Computed values

Compound  Case  Theory  Remark  Result
gas-phase abstraction Si(CH3)3(N(CH3)2) + Br → Si(CH2)(CH3)2(N(CH3)2) + HBr  -  ωB97X-D3(BJ)  -  ΔS of reaction at 1 bar and 298 K 31.2 J/(mol K); vibrational zero-point term in Δ_rH -19.6 kJ/mol
the gas-phase protolysis Si(OCH3)4 + HCOOH → Si(OCH3)3(OCHO) + CH3OH  -  ωB97X-D3(BJ)  -  ΔS of reaction at 1 bar and 298 K 5.0 J/(mol K); vibrational zero-point term in Δ_rH -1.4 kJ/mol
the gas-phase ligand exchange W(CH3)3F3 + Al(CH3)3 → W(CH3)4F2 + Al(CH3)2F  -  ωB97X-D3(BJ)  -  ΔS of reaction at 1 bar and 298 K -4.3 J/(mol K); vibrational zero-point term in Δ_rH 3.6 kJ/mol
gas-phase abstraction Ir(EtCp)(CO)2 + Cl → Ir(cyclo[C(CHCH3)CHCHCHCH])(CO)2 + HCl  -  ωB97X-D3(BJ)  -  ΔS of reaction at 1 bar and 298 K 37.5 J/(mol K); vibrational zero-point term in Δ_rH -19.8 kJ/mol
gas-phase oxidative addition Mo(EtCp)2 + CH4 → MoH(EtCp)2(CH3)  -  ωB97X-D3(BJ)  -  ΔS of reaction at 1 bar and 298 K -170.6 J/(mol K); vibrational zero-point term in Δ_rH 10.0 kJ/mol
gas-phase protolysis Co(tmeda)Cl2 + H2O2 → Co(tmeda)(OOH)Cl + HCl  tmeda: tetramethylethylenediamine  ωB97X-D3(BJ)  -  ΔS of reaction at 1 bar and 298 K -12.2 J/(mol K); vibrational zero-point term in Δ_rH -11.8 kJ/mol
gas-phase reaction CpTa(CO)₄ + HBr → TaBr(CO)₄ + cyclopentadiene  -  ωB97X-D3(BJ)  -  ΔS of reaction at 1 bar and 298 K 22.9 J/(mol K); vibrational zero-point term in Δ_rH 8.0 kJ/mol
WOCl₂I₂ + HI → WOClI₃ + HCl (gas-phase protonolysis)  -  ωB97X-D3(BJ)  -  ΔS of reaction at 1 bar and 298 K 3.1 J/(mol K); vibrational zero-point term in Δ_rH 1.7 kJ/mol
gas-phase abstraction reaction between Rh(Me-amd)(CO)₂ and CH₃ producing Rh(CH₃NC(CH₂)NCH₃)(CO)₂ plus CH₄  Me-amd: N,N'-dimethylacetamidinate  ωB97X-D3(BJ)  -  ΔS of reaction at 1 bar and 298 K -11.1 J/(mol K); vibrational zero-point term in Δ_rH 4.1 kJ/mol
protonolysis reaction In(CH₃)₃ + (CH₃)₃CNH₂ → In((CH₃)₃CNH)(CH₃)₂ + CH₄ in the gas phase  -  ωB97X-D3(BJ)  -  ΔS of reaction at 1 bar and 298 K -40.3 J/(mol K); vibrational zero-point term in Δ_rH -1.3 kJ/mol
Ta(OH)₃Br₂ + H₂O → Ta(OH)₄Br + HBr (gas-phase protonolysis)  -  ωB97X-D3(BJ)  -  ΔS of reaction at 1 bar and 298 K -8.5 J/(mol K); vibrational zero-point term in Δ_rH -7.8 kJ/mol
RhCp(CO)2 + CH₃SH → Rh(CH₃S)(CO)₂ + CpH (gas phase)  -  ωB97X-D3(BJ)  -  ΔS of reaction at 1 bar and 298 K -1.7 J/(mol K); vibrational zero-point term in Δ_rH 2.3 kJ/mol
the gas-phase oxidative addition Pt(CH2CHCH2)2 + HBr → PtH(CH2CHCH2)2Br  -  ωB97X-D3(BJ)  the path may end in a higher isomer of the product  ΔS of reaction at 1 bar and 298 K -145.3 J/(mol K); vibrational zero-point term in Δ_rH 15.4 kJ/mol
the gas-phase protolysis ScCp2Cl + HCOOH → Sc(HCOO)Cp2 + HCl  -  ωB97X-D3(BJ)  -  ΔS of reaction at 1 bar and 298 K -42.6 J/(mol K); vibrational zero-point term in Δ_rH -10.7 kJ/mol
gas-phase abstraction MoH2(EtCp)2 + O → MoH(EtCp)2 + OH  -  ωB97X-D3(BJ)  -  ΔS of reaction at 1 bar and 298 K 25.2 J/(mol K); vibrational zero-point term in Δ_rH -3.2 kJ/mol
MoF₆ + CH₃OH → Mo(CH₃O)F₅ + HF (gas-phase protonolysis)  -  ωB97X-D3(BJ)  -  ΔS of reaction at 1 bar and 298 K 2.4 J/(mol K)
the gas-phase protolysis Pt(CH3)F(CO)2 + HF → PtF2(CO)2 + CH4  -  ωB97X-D3(BJ)  -  ΔS of reaction at 1 bar and 298 K -16.3 J/(mol K); vibrational zero-point term in Δ_rH 4.0 kJ/mol
gas-phase reaction between VOCl₃ and Si₂H₆ yielding the addition product V(SiH₃O)(SiH₃)Cl₃  -  ωB97X-D3(BJ)  a species has a lower, rearranged form  ΔS of reaction at 1 bar and 298 K -137.4 J/(mol K); vibrational zero-point term in Δ_rH 7.5 kJ/mol
gas-phase abstraction Ir(EtCp)(CO)2 + H → Ir(cyclo[C(CHCH3)CHCHCHCH])(CO)2 + H2  -  ωB97X-D3(BJ)  -  ΔS of reaction at 1 bar and 298 K 31.8 J/(mol K); vibrational zero-point term in Δ_rH -11.3 kJ/mol
gas-phase reaction between WOCl₄ and HF yielding the addition product W(OH)Cl₄F  -  ωB97X-D3(BJ)  -  ΔS of reaction at 1 bar and 298 K -125.2 J/(mol K); vibrational zero-point term in Δ_rH 7.0 kJ/mol
gas-phase protolysis Ru(Me-amd)2(CO)2 + H2O2 → Ru(Me-amd)(OOH)(CO)2 + HMe-amd  HMe-amd: N,N'-dimethylacetamidine, Me-amd: N,N'-dimethylacetamidinate  ωB97X-D3(BJ)  -  ΔS of reaction at 1 bar and 298 K 16.8 J/(mol K); vibrational zero-point term in Δ_rH 5.5 kJ/mol
abstraction reaction MoCl₄ + GeH₃ → MoCl₃ + GeH₃Cl in the gas phase  -  ωB97X-D3(BJ)  -  ΔS of reaction at 1 bar and 298 K 6.9 J/(mol K); vibrational zero-point term in Δ_rH 7.9 kJ/mol
gas-phase insertion reaction of GeH₂ with WBr₅ giving W(GeH₂Br)Br₄  -  ωB97X-D3(BJ)  the bond is only partly broken in the product  ΔS of reaction at 1 bar and 298 K -169.6 J/(mol K); vibrational zero-point term in Δ_rH 15.2 kJ/mol
gas-phase reaction Zr(OtBu)4 + HF → ZrF(OtBu)3 + tBuOH  -  PBE0-D3(BJ)  not checked against measurements  reaction entropy ΔS_r (298 K, 1 bar) 15 J/(mol K)
the gas-phase ligand exchange Pt(CH3)2(CO)2 + GeH4 → PtH(CH3)(CO)2 + GeH3CH3  -  ωB97X-D3(BJ)  -  ΔS of reaction at 1 bar and 298 K 18.6 J/(mol K); vibrational zero-point term in Δ_rH 2.4 kJ/mol
gas-phase ligand exchange TaCp(CO)4 + Al(CH3)3 → Ta(CH3)(CO)4 + Al(CH3)2Cp  -  ωB97X-D3(BJ)  -  ΔS of reaction at 1 bar and 298 K 18.7 J/(mol K); vibrational zero-point term in Δ_rH -5.9 kJ/mol
gas-phase ligand exchange Pt(CH₃)₂(cod) + Al(CH₃)₂Cl → Pt(CH₃)(cod)Cl + Al(CH₃)₃  cod: 1,5-cyclooctadiene  ωB97X-D3(BJ)  -  ΔS of reaction at 1 bar and 298 K 3.6 J/(mol K); vibrational zero-point term in Δ_rH -3.1 kJ/mol
the gas-phase abstraction B(CH3)3 + CH3 → B(CH2)(CH3)2 + CH4  -  ωB97X-D3(BJ)  -  ΔS of reaction at 1 bar and 298 K -1.2 J/(mol K); vibrational zero-point term in Δ_rH 7.6 kJ/mol
Mo(CH₂CHCHCH₂)₂ + HCl → MoH(CH₂CHCHCH₂)₂Cl (gas phase, oxidative addition)  -  ωB97X-D3(BJ)  a species has a lower, rearranged form  ΔS of reaction at 1 bar and 298 K -166.7 J/(mol K); vibrational zero-point term in Δ_rH 19.3 kJ/mol
the gas-phase ligand exchange WCl6 + GeH4 → WHCl5 + GeH3Cl  -  ωB97X-D3(BJ)  -  ΔS of reaction at 1 bar and 298 K 47.2 J/(mol K); vibrational zero-point term in Δ_rH 6.4 kJ/mol
gas-phase ligand exchange MoCp2Cl2 + Si2H6 → MoHCp2Cl + SiH3SiH2Cl  -  ωB97X-D3(BJ)  -  ΔS of reaction at 1 bar and 298 K 6.3 J/(mol K); vibrational zero-point term in Δ_rH 2.4 kJ/mol
the gas-phase ligand exchange Rh(hfac)(CO)2 + Zn(C2H5)2 → Rh(C2H5)(CO)2 + Zn(C2H5)(hfac)  hfac: hexafluoroacetylacetonate  ωB97X-D3(BJ)  -  ΔS of reaction at 1 bar and 298 K 6.0 J/(mol K); vibrational zero-point term in Δ_rH -3.1 kJ/mol